DFT results

At the DFT-r2SCAN level, Au substituting for Cu in La3Cu4Al4 [I-42m] (1 of 12 replaced) shows a lattice parameter a of 7.717 Å, a cell length c of 7.719 Å, an average bond length at the dopant site (4 nearest neighbors) of 2.602 Å and a change in cell volume per atom of 0.857 %.
At the DFT-PBEsol level, a neutral Zn-on-Te antisite (site 3 of 3) in ordered Mg0.25Zn0.75Se0.25Te0.75 [R3m] (32-site supercell) (remark: doubtful) shows a cell spin magnetic moment of 0.221 μB and a maximum site-projected spin moment of 0.026 μB.
According to DFT-PBEsol, a neutral W vacancy (site 2 of 2) in NbW4CrN6 [P-6m2] (48-atom cell, from the pure elements) (remark: not the ground state; doubtful) has a ΔE_f of -0.85 eV.
According to DFT-HSE06, a (001)-oriented surface of NbVMo3 [Cmcm] (8.8-Å-thick slab) has a near-Fermi-level density of states (DOS, window half-width ≈ 0.2 eV) of 0.549 states/eV per atom.
At the DFT-r2SCAN level, a neutral vacancy on the N sublattice (next to 1 Y and 5 Zr) in YZr3N4 [Cmmm] (32-site supercell) shows a near-Fermi-level density of states (DOS, window half-width ≈ 0.4 eV) of 0.280 states/eV per atom.
According to DFT-PBEsol, a neutral N-on-C antisite (next to 6 Mo) in CrMo3C2N2 [P3m1] (32-atom cell, from the pure elements) has a ΔE_f of -0.96 eV.
According to DFT-r2SCAN, a neutral Te-on-Sn antisite in MgCu2SnTe4 [P-42m] (32-site supercell) has a mean outward relaxation of the nearest neighbours around the defect of 0.151 Å and a largest host-atom relaxation distance of 0.157 Å.
At the v2-sregTM level, V substituting for Ta in a sheet of Hf2TaS3Se3 (25% V) shows a near-Fermi-level density of states (DOS, window half-width ≈ 0.4 eV) of 0.354 states/eV per atom, a DOS spin polarization near E_F of 13.72 %, a cell spin magnetic moment of 2.138 μB and a maximum site-projected spin moment of 1.847 μB.
At the WC level, LaRhCoAs2 [P4/nmm] shows a near-Fermi-level density of states (DOS, window half-width ≈ 0.4 eV) of 0.576 states/eV per atom.
According to r²SCAN+D3(BJ)-ATM, Nb6Mo5Ru [Immm] has a cell volume per atom of 16.4 Å³ per atom.
At the DFT-PBEsol level, Ti5Co7 [P-3m1] shows a softest optical mode frequency at q = 0 (negative if unstable) of 72.16 cm^-1.
At the DFT-r2SCAN level, Zn substituting for Ta in ferroelectric lithium tantalate [R3c] (1 of 8 replaced) shows a lattice parameter a of 5.135 Å, an average bond length at the dopant site (6 nearest neighbors) of 2.062 Å and a change in cell volume per atom of 0.604 %.
At the DFT-HSE06 level, a neutral Ti-on-Si antisite in TiNi2Si2 [I4/mmm] (25-atom cell) shows a near-Fermi-level density of states (DOS, window half-width ≈ 0.4 eV) of 0.475 states/eV per atom.
At the HSE03 level, F substituting for O (site 2 of 3) in Cs2LiMnO4 [Cmc21] (1 of 16 replaced) shows a calculated maximum gap around the Fermi energy of 3.238 eV, a calculated HOMO-LUMO energy gap ΔE_HL of 3.238 eV, a cell spin magnetic moment of 9 μB and a maximum site-projected spin moment of 2.455 μB.
At the PET-OMAD-S (machine-learned potential) level, a (101)-oriented surface of Ca5Pd4Au [P4/mmm] (13.7-Å-thick slab) shows a surface energy σ of 1.10 J/m^2.
According to MS-PBEl, Mo substituting for Sc (site 2 of 2) in Sc6PTe3Se2 [C2/m] (1 of 18 replaced) (remark: doubtful: it includes the strain energy of another functional's geometry) has an energy of substitution of 3.56 eV.
At the PET-OMat-S (machine-learned potential) level, a neutral Se vacancy in PbSn2SSe2 [I4/mmm] (30-atom cell, from the pure elements) shows a ΔE_f of 1.93 eV.
According to PET-OMat-S (machine-learned potential), NbW3Mo2 [P4/mmm] has a cell volume per atom of 16.3 Å³ per atom.
According to DFT-HSE06, the (110) surface of Ag2SnTiS4 [Pmn21] (10.5 Å film) has a mean nearest-neighbour distance of 2.366 Å, a film thickness (nucleus to nucleus) of 10.46 Å and a closest atom–atom distance of 2.195 Å.
At the rVV10 level, CaAs2 [P21/m] shows a calculated HOMO-LUMO energy gap ΔE_HL of 0.000 eV.
According to DFT-PBEsol, Cu5Sb [C2/m] has a near-Fermi-level density of states (DOS, window half-width ≈ 0.2 eV) of 0.266 states/eV per atom, a Hill shear modulus of 38.46 GPa, an E_Hill of 105.2 GPa, a Poisson's ratio (Voigt–Reuss–Hill average) of 0.367, a v_L (polycrystal) of 4.453 km s⁻¹ and a shear sound speed (polycrystalline) of 2.041 km s⁻¹.
According to DFT-r2SCAN, the (001) surface of HfMn4As2 [P42/mnm] (9.4 Å film) has a near-Fermi-level density of states (DOS, window half-width ≈ 0.2 eV) of 0.633 states/eV per atom, a DOS spin polarization near E_F of -8.95 % and a maximum site-projected spin moment of 3.417 μB.
At the B3LYP level, Bi substituting for Sc in strontium scandate [Cmcm] (1 of 12 replaced) shows a calculated maximum gap around the Fermi energy of 3.907 eV and a calculated HOMO-LUMO energy gap ΔE_HL of 3.907 eV.
According to vdW-DF3-opt2, a (100)-oriented surface of Cd2HgS2Se [Cmc21] (18.9-Å-thick slab) has an ionization energy of 5.79 eV.